Relaxed structures from a DFT study of these cases:
- H2 adsorbed on a full inhibitor layer of 1,3-dimethylimidazol-2-ylidene (bound by IMe → C5H7N2* + ½ H2; 3.8 per nm²) on bare Ru(0001)
- the reaction C5H7N2* + H2 → IMe + H* at a full inhibitor layer of 1,3-dimethylimidazol-2-ylidene (bound by IMe → C5H7N2* + ½ H2; 3.8 per nm²) on bare Ru(0001)

They can include metastable forms and reference structures, such as a clean host or a free molecule. Learned potentials proposed many of the starting structures, and made any amorphous part.

A slab (C30H42N12Ru100), relaxed in r2SCAN+rVV10 with the first 50 atoms held:
184
Lattice="13.485 0 0 -6.7425 11.6784 0 0 0 27.5" pbc="T T F"
Ru 0 1.557 6
Ru 2.697 1.557 6
Ru 5.394 1.557 6
Ru 8.091 1.557 6
Ru 10.788 1.557 6
Ru -1.349 3.893 6
Ru 1.348 3.893 6
Ru 4.045 3.893 6
Ru 6.742 3.893 6
Ru 9.439 3.893 6
Ru -2.697 6.229 6
Ru 0 6.229 6
Ru 2.697 6.229 6
Ru 5.394 6.229 6
Ru 8.091 6.229 6
Ru -4.046 8.564 6
Ru -1.349 8.564 6
Ru 1.348 8.564 6
Ru 4.045 8.564 6
Ru 6.742 8.564 6
Ru -5.394 10.9 6
Ru -2.697 10.9 6
Ru 0 10.9 6
Ru 2.697 10.9 6
Ru 5.394 10.9 6
Ru 1.348 0.779 8.126
Ru 4.045 0.779 8.126
Ru 6.742 0.779 8.126
Ru 9.439 0.779 8.126
Ru 12.136 0.779 8.126
Ru 0 3.114 8.126
Ru 2.697 3.114 8.126
Ru 5.394 3.114 8.126
Ru 8.091 3.114 8.126
Ru 10.788 3.114 8.126
Ru -1.349 5.45 8.126
Ru 1.348 5.45 8.126
Ru 4.045 5.45 8.126
Ru 6.742 5.45 8.126
Ru 9.439 5.45 8.126
Ru -2.697 7.786 8.126
Ru 0 7.786 8.126
Ru 2.697 7.786 8.126
Ru 5.394 7.786 8.126
Ru 8.091 7.786 8.126
Ru -4.046 10.121 8.126
Ru -1.349 10.121 8.126
Ru 1.348 10.121 8.126
Ru 4.045 10.121 8.126
Ru 6.742 10.121 8.126
Ru 8.096 1.547 10.235
Ru 2.698 1.553 10.245
Ru 5.398 1.554 10.244
Ru 10.788 1.56 10.23
Ru 1.342 3.903 10.233
Ru 4.049 3.9 10.245
Ru 6.73 3.892 10.238
Ru 9.456 3.9 10.247
Ru -2.688 6.228 10.238
Ru 2.695 6.214 10.247
Ru 5.394 6.221 10.231
Ru 8.091 6.227 10.249
Ru 4.039 8.539 10.242
Ru -4.048 8.572 10.233
Ru -1.358 8.577 10.243
Ru 6.752 8.561 10.242
Ru -5.381 10.902 10.244
Ru -2.686 10.893 10.242
Ru 5.388 10.897 10.245
Ru 0 1.565 10.254
Ru -1.33 3.876 10.252
Ru -0.002 6.202 10.253
Ru 1.341 8.56 10.273
Ru 0.014 10.903 10.275
Ru 2.681 10.898 10.253
Ru 12.174 0.714 12.295
Ru 1.409 0.797 12.257
Ru 4.043 0.804 12.27
Ru 9.465 0.774 12.331
Ru 2.712 3.122 12.265
Ru 5.37 3.121 12.266
Ru 8.118 3.15 12.26
Ru 10.778 3.084 12.267
Ru 1.34 5.423 12.294
Ru 6.754 5.425 12.27
Ru 9.427 5.431 12.276
Ru 2.697 7.73 12.27
Ru 8.126 7.745 12.309
Ru -2.638 7.791 12.295
Ru -0.04 7.783 12.298
Ru 5.388 7.805 12.31
Ru 4.045 10.093 12.259
Ru 6.755 10.115 12.263
Ru 6.744 0.879 12.385
Ru -1.388 5.356 12.408
Ru -4.063 10.11 12.418
Ru 1.416 10.053 12.421
Ru -1.302 10.216 12.39
Ru 0.043 3.041 12.487
Ru 4.078 5.453 12.459
C -1.708 7.762 14.186
H -0.589 7.941 14.202
C 12.785 0.134 14.252
H 6.821 11.013 14.313
C 9.569 0.653 14.431
C 6.539 1.119 14.417
H 11.15 2.762 14.441
C -1.956 5.356 14.407
H 1.483 7.277 14.426
C 8.362 7.476 14.393
C 5.149 8.092 14.404
C -4.392 9.878 14.435
C 2.026 9.948 14.438
C 0.147 2.509 14.47
H 8.118 3.441 14.507
C 4.358 5.711 14.467
C -1.074 10.479 14.527
H 9.167 6.775 14.645
H 4.355 8.812 14.645
H 3.806 0.499 14.67
H 2.917 3.382 14.695
H 1.335 4.901 14.665
H 10.552 0.944 14.779
H 6.492 4.058 14.788
H 7.45 7.067 14.838
H -2.11 8.584 14.764
H 5.204 11.401 14.824
H 8.852 1.344 14.862
H 6.063 8.484 14.856
H -0.381 9.719 14.882
H 2.19 1.115 14.973
N -0.184 1.279 15.012
H 4.555 2.834 15.01
N -1.937 6.592 14.979
H -2.046 10.285 14.98
N 2.579 11.039 15.049
N 6.119 0.043 15.127
N 4.825 6.842 15.092
N -4.835 8.743 15.067
C 7.267 3.411 15.208
C 2.962 0.454 15.363
N 6.8 2.061 15.399
C 10.847 3.16 15.416
C 3.752 3.463 15.399
H 9.779 3.018 15.548
N -2.314 4.553 15.464
N 4.165 4.836 15.519
C 1.561 7.643 15.458
N 2.005 9.016 15.467
N -4.249 10.774 15.476
N 0.511 3.235 15.592
C 0.902 4.623 15.635
H 0.047 5.265 15.835
H 0.584 7.551 15.942
H 2.29 7.035 15.995
H 11.384 2.619 16.196
H 7.602 3.811 16.168
H 3.286 0.791 16.349
C -2.248 6.575 16.315
C -0.03 1.257 16.377
H 3.442 3.104 16.383
H 1.647 4.757 16.42
C -4.961 8.929 16.424
C 2.877 10.811 16.369
C 6.127 0.274 16.482
C 4.929 6.669 16.452
C -2.495 5.279 16.624
C 2.517 9.537 16.635
C 6.552 1.547 16.657
C 0.405 2.485 16.746
C 4.52 5.406 16.725
C -4.595 10.207 16.686
H 13.256 0.367 16.949
H -2.296 7.477 16.902
H 3.315 11.576 16.988
H 5.275 7.461 17.095
H 8.193 8.135 17.071
H -0.905 11.194 17.189
H 6.706 2.133 17.547
H 10.686 4.807 17.542
H 2.593 8.943 17.529
H -4.55 10.763 17.607
H 0.636 2.897 17.713
H 4.462 4.86 17.652

A slab (C30H44N12Ru100), relaxed in r2SCAN+rVV10 with the first 50 atoms held:
186
Lattice="13.485 0 0 -6.7425 11.6784 0 0 0 27.5" pbc="T T F"
Ru 0 1.557 6
Ru 2.697 1.557 6
Ru 5.394 1.557 6
Ru 8.091 1.557 6
Ru 10.788 1.557 6
Ru -1.349 3.893 6
Ru 1.348 3.893 6
Ru 4.045 3.893 6
Ru 6.742 3.893 6
Ru 9.439 3.893 6
Ru -2.697 6.229 6
Ru 0 6.229 6
Ru 2.697 6.229 6
Ru 5.394 6.229 6
Ru 8.091 6.229 6
Ru -4.046 8.564 6
Ru -1.349 8.564 6
Ru 1.348 8.564 6
Ru 4.045 8.564 6
Ru 6.742 8.564 6
Ru -5.394 10.9 6
Ru -2.697 10.9 6
Ru 0 10.9 6
Ru 2.697 10.9 6
Ru 5.394 10.9 6
Ru 1.348 0.779 8.126
Ru 4.045 0.779 8.126
Ru 6.742 0.779 8.126
Ru 9.439 0.779 8.126
Ru 12.136 0.779 8.126
Ru 0 3.114 8.126
Ru 2.697 3.114 8.126
Ru 5.394 3.114 8.126
Ru 8.091 3.114 8.126
Ru 10.788 3.114 8.126
Ru -1.349 5.45 8.126
Ru 1.348 5.45 8.126
Ru 4.045 5.45 8.126
Ru 6.742 5.45 8.126
Ru 9.439 5.45 8.126
Ru -2.697 7.786 8.126
Ru 0 7.786 8.126
Ru 2.697 7.786 8.126
Ru 5.394 7.786 8.126
Ru 8.091 7.786 8.126
Ru -4.046 10.121 8.126
Ru -1.349 10.121 8.126
Ru 1.348 10.121 8.126
Ru 4.045 10.121 8.126
Ru 6.742 10.121 8.126
Ru 8.096 1.548 10.234
Ru 2.696 1.553 10.245
Ru 5.398 1.553 10.244
Ru 10.789 1.559 10.231
Ru 1.343 3.903 10.233
Ru 4.05 3.9 10.245
Ru 6.731 3.892 10.237
Ru 9.456 3.9 10.246
Ru -2.688 6.229 10.237
Ru 2.695 6.215 10.247
Ru 5.394 6.221 10.232
Ru 8.09 6.228 10.249
Ru 4.039 8.539 10.242
Ru -4.049 8.572 10.234
Ru -1.357 8.578 10.243
Ru 6.752 8.562 10.241
Ru -5.382 10.901 10.243
Ru -2.686 10.893 10.242
Ru 5.389 10.897 10.245
Ru 0 1.565 10.255
Ru -1.33 3.876 10.253
Ru -0.002 6.202 10.252
Ru 1.341 8.561 10.272
Ru 0.014 10.904 10.275
Ru 2.683 10.898 10.252
Ru 12.176 0.715 12.298
Ru 1.407 0.795 12.257
Ru 4.042 0.805 12.27
Ru 9.462 0.775 12.329
Ru 2.712 3.121 12.266
Ru 5.37 3.12 12.265
Ru 8.117 3.15 12.258
Ru 10.778 3.084 12.268
Ru 1.341 5.425 12.293
Ru 6.754 5.424 12.269
Ru 9.427 5.43 12.275
Ru 2.697 7.733 12.27
Ru 8.127 7.744 12.309
Ru -2.636 7.793 12.295
Ru -0.04 7.784 12.299
Ru 5.388 7.805 12.313
Ru 4.048 10.094 12.26
Ru 6.754 10.112 12.263
Ru 6.744 0.881 12.386
Ru -1.388 5.358 12.405
Ru -4.065 10.108 12.419
Ru 1.421 10.056 12.421
Ru -1.304 10.219 12.389
Ru 0.043 3.043 12.486
Ru 4.074 5.451 12.455
C -1.691 7.768 14.18
H -0.571 7.949 14.197
C 12.778 0.154 14.264
H 6.815 11.037 14.329
C 9.55 0.675 14.43
C 6.528 1.13 14.416
H 11.159 2.769 14.446
C -1.949 5.364 14.405
H 1.522 7.292 14.421
C 8.373 7.465 14.391
C 5.148 8.074 14.412
C -4.395 9.871 14.435
C 2.013 9.968 14.44
C 0.14 2.528 14.475
H 8.098 3.457 14.504
C 4.355 5.695 14.464
C -1.086 10.49 14.526
H 9.175 6.759 14.639
H 3.795 0.509 14.688
H 2.895 3.378 14.684
H 1.323 4.923 14.657
H 4.346 8.784 14.655
H 10.539 0.947 14.778
H 6.476 4.075 14.802
H 7.46 7.059 14.837
H -2.091 8.591 14.755
H 5.196 11.421 14.834
H 2.16 1.094 14.941
H 8.849 1.386 14.853
H 6.057 8.474 14.868
H -0.386 9.737 14.881
N -0.197 1.303 15.021
H 4.528 2.811 14.995
N -1.92 6.6 14.975
H -2.056 10.288 14.978
N 6.096 0.058 15.126
N 4.836 6.818 15.093
N -4.818 8.729 15.067
N 2.529 11.073 15.059
C 7.253 3.424 15.212
C 2.934 0.453 15.359
N 6.784 2.074 15.399
C 10.836 3.176 15.411
C 3.733 3.447 15.387
H 9.764 3.049 15.515
N -2.308 4.563 15.463
N 4.161 4.815 15.511
C 1.582 7.655 15.456
N 1.979 9.042 15.475
N -4.255 10.766 15.476
N 0.506 3.258 15.593
C 0.901 4.644 15.632
H 0.05 5.287 15.844
H 0.605 7.528 15.931
H 2.327 7.068 15.995
H 11.347 2.631 16.207
H 7.596 3.817 16.172
H 3.223 0.806 16.349
C -2.227 6.586 16.313
C -0.044 1.286 16.386
H 3.419 3.09 16.37
H 1.656 4.777 16.407
C -4.928 8.909 16.427
C 2.783 10.861 16.391
C 6.088 0.294 16.48
C 4.947 6.635 16.452
C -2.481 5.291 16.623
C 6.518 1.566 16.655
C 0.394 2.514 16.75
C 4.528 5.374 16.719
C 2.44 9.582 16.655
C -4.576 10.19 16.688
H -2.266 7.488 16.899
H 13.234 0.401 16.963
H 3.183 11.64 17.017
H 5.304 7.418 17.097
H 8.241 8.109 17.075
H -0.955 11.218 17.186
H 6.663 2.153 17.545
H -2.785 4.822 17.543
H 4.472 4.821 17.642
H 2.496 8.997 17.557
H 5.27 9.878 17.588
H -4.53 10.746 17.61
H 0.626 2.931 17.716
H 5.997 9.801 17.732

A slab (C30H44N12Ru100), relaxed in r2SCAN+rVV10 with the first 50 atoms held:
186
Lattice="13.485 0 0 -6.7425 11.6784 0 0 0 27.5" pbc="T T F"
Ru 0 1.557 6
Ru 2.697 1.557 6
Ru 5.394 1.557 6
Ru 8.091 1.557 6
Ru 10.788 1.557 6
Ru -1.349 3.893 6
Ru 1.348 3.893 6
Ru 4.045 3.893 6
Ru 6.742 3.893 6
Ru 9.439 3.893 6
Ru -2.697 6.229 6
Ru 0 6.229 6
Ru 2.697 6.229 6
Ru 5.394 6.229 6
Ru 8.091 6.229 6
Ru -4.046 8.564 6
Ru -1.349 8.564 6
Ru 1.348 8.564 6
Ru 4.045 8.564 6
Ru 6.742 8.564 6
Ru -5.394 10.9 6
Ru -2.697 10.9 6
Ru 0 10.9 6
Ru 2.697 10.9 6
Ru 5.394 10.9 6
Ru 1.348 0.779 8.126
Ru 4.045 0.779 8.126
Ru 6.742 0.779 8.126
Ru 9.439 0.779 8.126
Ru 12.136 0.779 8.126
Ru 0 3.114 8.126
Ru 2.697 3.114 8.126
Ru 5.394 3.114 8.126
Ru 8.091 3.114 8.126
Ru 10.788 3.114 8.126
Ru -1.349 5.45 8.126
Ru 1.348 5.45 8.126
Ru 4.045 5.45 8.126
Ru 6.742 5.45 8.126
Ru 9.439 5.45 8.126
Ru -2.697 7.786 8.126
Ru 0 7.786 8.126
Ru 2.697 7.786 8.126
Ru 5.394 7.786 8.126
Ru 8.091 7.786 8.126
Ru -4.046 10.121 8.126
Ru -1.349 10.121 8.126
Ru 1.348 10.121 8.126
Ru 4.045 10.121 8.126
Ru 6.742 10.121 8.126
Ru 8.097 1.543 10.233
Ru 2.695 1.554 10.246
Ru 10.79 1.556 10.229
Ru -1.326 3.877 10.25
Ru 1.342 3.902 10.23
Ru 4.056 3.9 10.246
Ru 6.737 3.873 10.215
Ru 9.447 3.902 10.246
Ru -2.684 6.231 10.23
Ru 2.693 6.216 10.25
Ru 5.392 6.216 10.232
Ru 8.101 6.235 10.244
Ru 4.042 8.538 10.246
Ru -4.05 8.577 10.233
Ru -1.359 8.579 10.239
Ru 6.753 8.556 10.242
Ru -5.382 10.905 10.243
Ru -2.686 10.898 10.241
Ru 5.388 10.898 10.244
Ru 0.001 1.565 10.253
Ru 5.395 1.553 10.252
Ru -0.002 6.203 10.25
Ru 1.34 8.562 10.273
Ru 0.016 10.909 10.276
Ru 2.68 10.898 10.256
Ru 12.174 0.714 12.295
Ru 1.402 0.8 12.256
Ru 4.043 0.814 12.274
Ru 9.459 0.774 12.327
Ru 2.715 3.127 12.266
Ru 5.36 3.126 12.272
Ru 8.142 3.113 12.273
Ru 10.786 3.076 12.263
Ru 1.334 5.424 12.293
Ru 9.471 5.436 12.286
Ru 6.73 5.463 12.314
Ru 2.686 7.737 12.268
Ru -2.648 7.79 12.288
Ru -0.044 7.782 12.293
Ru 5.374 7.807 12.308
Ru 8.133 7.776 12.318
Ru 4.043 10.092 12.261
Ru 6.756 10.115 12.26
Ru 6.729 0.891 12.409
Ru -1.382 5.353 12.396
Ru -4.058 10.133 12.409
Ru 1.408 10.055 12.42
Ru -1.301 10.209 12.374
Ru 0.043 3.045 12.49
Ru 4.036 5.467 12.457
H 8.094 4.722 13.262
H 6.534 5.758 13.873
C -1.761 7.742 14.189
H -0.643 7.904 14.2
C 12.78 0.138 14.253
H 6.81 11.011 14.321
C 9.537 0.643 14.428
H 11.188 2.73 14.416
C -2.004 5.338 14.384
C 8.356 7.606 14.416
C 5.051 8.172 14.38
C 1.98 9.947 14.447
C -4.368 9.986 14.439
C 6.496 1.069 14.466
C 0.13 2.517 14.475
C 4.197 5.806 14.473
H 1.403 7.278 14.463
C -1.09 10.417 14.5
H 4.307 8.954 14.592
H 3.847 0.606 14.651
H 2.861 3.435 14.688
H 8.002 3.429 14.719
H 1.256 4.934 14.681
H 9.124 6.872 14.679
H 10.516 0.939 14.785
H 8.809 1.332 14.845
H 7.424 7.237 14.845
H 5.979 8.508 14.849
H -2.157 8.56 14.774
H 5.192 11.414 14.822
H 6.353 3.97 14.9
H -0.424 9.639 14.861
H -2.077 10.242 14.923
H 2.23 1.226 14.961
N -0.188 1.282 15.013
N -2 6.568 14.966
H 4.496 2.936 15.092
N 4.632 6.958 15.082
N -4.807 8.861 15.081
N 2.547 11.033 15.05
N -0.632 11.633 15.135
C 3.004 0.566 15.348
H 9.726 3 15.397
C 10.801 3.135 15.359
C 7.121 3.351 15.363
C 3.661 3.553 15.426
N -2.358 4.523 15.433
N 6.711 1.977 15.489
N 4.029 4.94 15.53
C 1.459 7.662 15.489
N 1.945 9.022 15.481
N -4.211 10.89 15.471
N 0.461 3.251 15.601
C 0.828 4.645 15.649
H -0.037 5.272 15.85
H 0.467 7.609 15.948
H 2.155 7.049 16.061
H 11.27 2.594 16.183
H 3.338 0.904 16.329
C -2.318 6.538 16.3
C -0.054 1.265 16.38
H 3.313 3.209 16.403
H 7.364 3.741 16.353
H 1.566 4.791 16.437
C 4.761 6.796 16.441
C -4.918 9.054 16.439
C 2.843 10.81 16.372
C 6.102 0.128 16.497
C -2.556 5.236 16.596
C 2.464 9.543 16.645
C 6.478 1.407 16.723
C 4.384 5.526 16.73
C -4.543 10.332 16.688
C 0.351 2.501 16.754
H -2.377 7.434 16.894
H 13.238 0.372 16.951
H 3.288 11.573 16.987
H 5.103 7.598 17.073
H 8.234 8.266 17.093
H -0.912 11.009 17.168
H 10.62 4.754 17.507
H 2.529 8.953 17.544
H 6.611 1.963 17.636
H -4.485 10.895 17.603
H 0.56 2.919 17.724
H 4.344 4.988 17.662

A slab (C30H42N12Ru100), relaxed in r2SCAN+rVV10 with the first 50 atoms held:
184
Lattice="13.485 0 0 -6.7425 11.6784 0 0 0 27.5" pbc="T T F"
Ru 0 1.557 6
Ru 2.697 1.557 6
Ru 5.394 1.557 6
Ru 8.091 1.557 6
Ru 10.788 1.557 6
Ru -1.349 3.893 6
Ru 1.348 3.893 6
Ru 4.045 3.893 6
Ru 6.742 3.893 6
Ru 9.439 3.893 6
Ru -2.697 6.229 6
Ru 0 6.229 6
Ru 2.697 6.229 6
Ru 5.394 6.229 6
Ru 8.091 6.229 6
Ru -4.046 8.564 6
Ru -1.349 8.564 6
Ru 1.348 8.564 6
Ru 4.045 8.564 6
Ru 6.742 8.564 6
Ru -5.394 10.9 6
Ru -2.697 10.9 6
Ru 0 10.9 6
Ru 2.697 10.9 6
Ru 5.394 10.9 6
Ru 1.348 0.779 8.126
Ru 4.045 0.779 8.126
Ru 6.742 0.779 8.126
Ru 9.439 0.779 8.126
Ru 12.136 0.779 8.126
Ru 0 3.114 8.126
Ru 2.697 3.114 8.126
Ru 5.394 3.114 8.126
Ru 8.091 3.114 8.126
Ru 10.788 3.114 8.126
Ru -1.349 5.45 8.126
Ru 1.348 5.45 8.126
Ru 4.045 5.45 8.126
Ru 6.742 5.45 8.126
Ru 9.439 5.45 8.126
Ru -2.697 7.786 8.126
Ru 0 7.786 8.126
Ru 2.697 7.786 8.126
Ru 5.394 7.786 8.126
Ru 8.091 7.786 8.126
Ru -4.046 10.121 8.126
Ru -1.349 10.121 8.126
Ru 1.348 10.121 8.126
Ru 4.045 10.121 8.126
Ru 6.742 10.121 8.126
Ru 8.096 1.548 10.234
Ru 2.696 1.553 10.245
Ru 5.398 1.553 10.244
Ru 10.788 1.559 10.23
Ru 1.343 3.903 10.233
Ru 4.049 3.9 10.245
Ru 6.731 3.891 10.237
Ru 9.455 3.9 10.246
Ru -2.688 6.229 10.236
Ru 2.695 6.215 10.247
Ru 5.394 6.221 10.231
Ru 8.09 6.228 10.248
Ru 4.039 8.539 10.241
Ru -4.049 8.572 10.234
Ru -1.357 8.578 10.243
Ru 6.752 8.562 10.241
Ru -5.381 10.901 10.243
Ru -2.686 10.893 10.241
Ru 5.388 10.897 10.245
Ru 0.001 1.566 10.254
Ru -1.329 3.876 10.253
Ru -0.002 6.202 10.252
Ru 1.341 8.561 10.271
Ru 0.014 10.904 10.275
Ru 2.682 10.898 10.253
Ru 12.175 0.715 12.296
Ru 1.408 0.796 12.257
Ru 4.042 0.805 12.27
Ru 9.463 0.775 12.331
Ru 2.712 3.122 12.266
Ru 5.369 3.121 12.266
Ru 8.119 3.149 12.259
Ru 10.777 3.084 12.267
Ru 1.341 5.424 12.293
Ru 6.754 5.424 12.269
Ru 9.427 5.43 12.275
Ru 2.697 7.732 12.269
Ru 8.126 7.744 12.309
Ru -2.636 7.792 12.295
Ru -0.041 7.783 12.299
Ru 5.389 7.806 12.31
Ru 4.046 10.093 12.259
Ru 6.755 10.114 12.263
Ru 6.743 0.88 12.386
Ru -1.388 5.356 12.406
Ru -4.063 10.109 12.419
Ru 1.419 10.054 12.421
Ru -1.303 10.218 12.39
Ru 0.044 3.041 12.49
Ru 4.076 5.453 12.457
C -1.695 7.766 14.179
H -0.574 7.944 14.192
C 12.778 0.142 14.256
H 6.816 11.023 14.318
C 9.559 0.663 14.432
C 6.531 1.128 14.416
H 11.162 2.767 14.447
C -1.951 5.362 14.405
H 1.512 7.278 14.423
C 8.366 7.472 14.392
C 5.149 8.088 14.405
C -4.395 9.876 14.436
C 2.022 9.956 14.44
C 0.138 2.516 14.477
H 8.1 3.456 14.505
C 4.356 5.708 14.466
C -1.081 10.487 14.527
H 9.172 6.772 14.642
H 4.352 8.805 14.644
H 3.8 0.506 14.685
H 2.894 3.389 14.7
H 1.281 4.922 14.664
H 10.544 0.95 14.781
H 6.477 4.071 14.8
H 7.454 7.062 14.837
H -2.091 8.59 14.757
H 5.196 11.406 14.824
H 8.845 1.358 14.859
H 6.061 8.483 14.859
H -0.383 9.731 14.881
H 2.173 1.107 14.953
N -0.197 1.287 15.018
H 4.534 2.834 14.99
N -1.926 6.598 14.975
H -2.051 10.288 14.98
N 6.105 0.053 15.127
N 4.828 6.837 15.091
N -4.833 8.739 15.067
N 2.563 11.051 15.053
C 7.254 3.421 15.212
C 2.943 0.456 15.363
N 6.788 2.071 15.399
C 10.836 3.172 15.411
C 3.738 3.463 15.393
H 9.764 3.039 15.515
N -2.315 4.562 15.462
N 4.158 4.834 15.516
C 1.575 7.645 15.456
N 2.003 9.023 15.469
N -4.258 10.773 15.477
N 0.498 3.242 15.6
C 0.887 4.63 15.647
H 0.039 5.266 15.891
H 0.593 7.542 15.927
H 2.305 7.046 16.001
H 11.349 2.631 16.208
H 7.595 3.817 16.172
C -2.239 6.585 16.31
H 3.243 0.803 16.352
C -0.046 1.264 16.384
H 3.439 3.099 16.379
H 1.662 4.758 16.403
C -4.963 8.926 16.424
C 2.855 10.826 16.376
C 6.105 0.287 16.481
C 4.932 6.662 16.451
C -2.493 5.29 16.621
C 2.505 9.549 16.639
C 6.531 1.559 16.656
C 4.517 5.401 16.723
C -4.603 10.205 16.686
C 0.388 2.492 16.754
H -2.282 7.488 16.896
H 13.237 0.375 16.956
H 3.283 11.594 16.997
H 5.283 7.451 17.094
H 8.193 8.13 17.071
H -0.932 11.208 17.188
H 6.68 2.145 17.547
H 10.683 4.822 17.54
H 2.585 8.952 17.532
H 4.454 4.855 17.65
H -4.564 10.763 17.606
H 0.617 2.905 17.722

A slab (C25H36N10Ru100), relaxed in r2SCAN+rVV10 with the first 50 atoms held:
171
Lattice="13.485 0 0 -6.7425 11.6784 0 0 0 27.5" pbc="T T F"
Ru 0 1.557 6
Ru 2.697 1.557 6
Ru 5.394 1.557 6
Ru 8.091 1.557 6
Ru 10.788 1.557 6
Ru -1.348 3.893 6
Ru 1.348 3.893 6
Ru 4.045 3.893 6
Ru 6.742 3.893 6
Ru 9.44 3.893 6
Ru -2.697 6.228 6
Ru 0 6.228 6
Ru 2.697 6.228 6
Ru 5.394 6.228 6
Ru 8.091 6.228 6
Ru -4.045 8.564 6
Ru -1.348 8.564 6
Ru 1.348 8.564 6
Ru 4.045 8.564 6
Ru 6.742 8.564 6
Ru -5.394 10.9 6
Ru -2.697 10.9 6
Ru 0 10.9 6
Ru 2.697 10.9 6
Ru 5.394 10.9 6
Ru 1.348 0.779 8.126
Ru 4.045 0.779 8.126
Ru 6.742 0.779 8.126
Ru 9.44 0.779 8.126
Ru 12.136 0.779 8.126
Ru 0 3.114 8.126
Ru 2.697 3.114 8.126
Ru 5.394 3.114 8.126
Ru 8.091 3.114 8.126
Ru 10.788 3.114 8.126
Ru -1.348 5.45 8.126
Ru 1.348 5.45 8.126
Ru 4.045 5.45 8.126
Ru 6.742 5.45 8.126
Ru 9.44 5.45 8.126
Ru -2.697 7.786 8.126
Ru 0 7.786 8.126
Ru 2.697 7.786 8.126
Ru 5.394 7.786 8.126
Ru 8.091 7.786 8.126
Ru -4.045 10.121 8.126
Ru -1.348 10.121 8.126
Ru 1.348 10.121 8.126
Ru 4.045 10.121 8.126
Ru 6.742 10.121 8.126
Ru 8.1 1.548 10.239
Ru -0.003 1.561 10.244
Ru 2.698 1.557 10.247
Ru 5.405 1.556 10.233
Ru 10.786 1.56 10.229
Ru 1.344 3.898 10.234
Ru 4.052 3.896 10.244
Ru 6.734 3.896 10.232
Ru 9.455 3.899 10.244
Ru -2.686 6.224 10.248
Ru 2.694 6.218 10.246
Ru 5.393 6.223 10.243
Ru 4.042 8.544 10.245
Ru -4.053 8.567 10.218
Ru -1.355 8.566 10.24
Ru -2.68 10.893 10.239
Ru 5.391 10.897 10.239
Ru -1.332 3.879 10.251
Ru -0.007 6.206 10.255
Ru 8.094 6.234 10.264
Ru 1.336 8.559 10.277
Ru 6.752 8.559 10.262
Ru -5.378 10.902 10.255
Ru 0.016 10.904 10.268
Ru 2.681 10.898 10.254
Ru 12.176 0.709 12.291
Ru 1.424 0.777 12.267
Ru 4.026 0.795 12.268
Ru 9.463 0.762 12.338
Ru 2.715 3.119 12.266
Ru 5.389 3.122 12.259
Ru 8.121 3.135 12.262
Ru 10.776 3.085 12.265
Ru 1.337 5.429 12.291
Ru 6.761 5.442 12.306
Ru 9.434 5.453 12.322
Ru 2.699 7.732 12.276
Ru -2.665 7.798 12.315
Ru -0.04 7.784 12.3
Ru 5.391 7.797 12.328
Ru 8.13 7.802 12.323
Ru -4.039 10.122 12.278
Ru 4.043 10.094 12.267
Ru 6.779 10.125 12.297
Ru 6.744 0.86 12.371
Ru -1.385 5.361 12.414
Ru 4.071 5.443 12.427
Ru 1.399 10.046 12.418
Ru -1.349 10.212 12.359
Ru 0.04 3.041 12.46
H 8.101 6.237 13.415
C 12.867 0.066 14.205
C -1.9 7.774 14.266
H -0.801 7.988 14.309
H 6.84 10.867 14.268
C 9.545 0.607 14.439
C 6.422 1.116 14.387
C 0.249 2.439 14.414
H 11.246 2.698 14.41
C -2.023 5.339 14.407
C 4.393 5.596 14.441
H 1.326 7.286 14.39
C 1.947 9.921 14.438
H 8.208 3.259 14.482
C 5.323 7.928 14.454
C -1.45 10.582 14.477
H 2.873 3.288 14.607
H 1.394 4.872 14.645
H 10.539 0.862 14.792
H 4.515 2.713 14.817
H 6.671 4.067 14.827
H 6.327 8.154 14.828
H -2.375 8.564 14.839
H 4.654 8.73 14.8
H -2.484 10.446 14.82
H 5.278 11.417 14.819
N 0.028 1.172 14.928
H 8.849 1.322 14.866
H -0.822 9.813 14.931
N -2.119 6.563 14.999
N 5.748 0.152 15.067
N 4.895 6.688 15.1
N 2.505 11.004 15.057
C 7.373 3.318 15.201
C 3.738 3.325 15.276
N 6.749 2.029 15.375
C 10.973 3.07 15.405
C 1.475 7.608 15.43
N 0.626 3.155 15.534
N -2.318 4.488 15.452
N 4.176 4.686 15.455
N 1.899 8.987 15.461
H 9.933 2.836 15.609
C 0.935 4.563 15.594
H 0.037 5.158 15.753
H 2.255 6.988 15.875
H 0.54 7.479 15.983
H 11.605 2.571 16.143
H 3.461 2.903 16.244
H 7.784 3.647 16.158
C 0.29 1.116 16.276
C -2.448 6.495 16.327
C 5.659 0.43 16.41
H 1.639 4.733 16.409
C 2.773 10.772 16.384
C 4.983 6.464 16.455
C 6.286 1.612 16.607
C -2.582 5.179 16.615
C 2.395 9.501 16.639
C 0.659 2.36 16.661
C 4.536 5.205 16.682
H 0.186 0.201 16.834
H -2.576 7.377 16.93
H 3.209 11.529 17.013
H 5.361 7.215 17.127
H -1.569 11.437 17.097
H 6.438 2.199 17.496
H 10.623 4.67 17.521
H 2.446 8.905 17.535
H 0.94 2.751 17.624
H 4.453 4.63 17.589
